Simulation summary

Formula & Space group & System & Method & Remark & Result \\
\hline
zinc-blende AlAs & F-43m & Cd substituting for Al, 1 in 27 & WC & doubtful: it includes the strain energy of another functional's geometry & energy of substitution 1.62 eV \\
In2Ga4Se3Te2S & - & sheet & PBEsol & doubtful & electron affinity χ 3.83 eV \\
Hf2SSe3 & Pm & sheet, 1 layer & r²SCAN+rVV10 & - & electron affinity χ 5.04 eV \\
tetragonal indium gallium aluminum antimonide In$_2$GaAlSb$_4$ & I$\bar{4}$2m & - & r²SCAN & - & formation energy per atom -0.23 eV atom⁻¹ \\